First-principles data

compound, system, method, remark, result
"hydroxylated anatase TiO2(001), with 4.7 terminal OH per nm², after adsorbing 3.1 HF per nm²", 1.28 nm² cell, r²SCAN+rVV10, from a provisional projection, "initial-state average ICOHP of the back bonds to O left unbroken, for surface Ti that gains 1 added F neighbours -4.69 eV; final-state average ICOHP of the unbroken back bonds to O of surface Ti atoms having 1 added F neighbors -4.66 eV"
"aminated (001) face of monoclinic-phase HfO₂ carrying 3.8 bridge-bonded NH₂ and 3.8 bridge-bonded OH per square nanometer, after adsorbing 5.7 molecules of HF per square nanometer", "periodic surface cell, 1.05 nm² in area", r²SCAN+rVV10, "a rebuilt layer, which a real surface needn't reach; from a provisional projection; the starting surface has a lower form", "initial-state average ICOHP of the back bonds to O left unbroken, for surface Hf that gains 1 added F neighbours -4.40 eV; final-state average ICOHP of the unbroken back bonds to O of surface Hf atoms having 1 added F neighbors -4.56 eV"
originally adsorbate-free amorphous Al₂O₃ following an uptake of 9.9 HF per nm², "periodic surface cell, 1.11 nm² in area", r²SCAN+rVV10, "a rebuilt layer, which a real surface needn't reach; from a provisional projection; one patch of a glass that a learned potential made; the slab may be too thin", "average ICOHP per intact Al–O backbond prior to modification, for raised surface Al coordinated to 2 added F -6.70 eV; ⟨ICOHP⟩ of intact Al–O back bonds after modification (lifted surface Al carrying 2 added F) -5.06 eV"
originally adsorbate-free amorphous InGaZnO₄ following an uptake of 1.7 HF per nm², "periodic surface cell, 1.16 nm² in area", r²SCAN+rVV10, "a rebuilt layer, which a real surface needn't reach; from a provisional projection; one patch of a glass that a learned potential made", "initial-state average ICOHP of the back bonds to O left unbroken, for surface Ga that gains 1 added F neighbours -5.68 eV; final-state average ICOHP of the unbroken back bonds to O of surface Ga atoms having 1 added F neighbors -5.62 eV"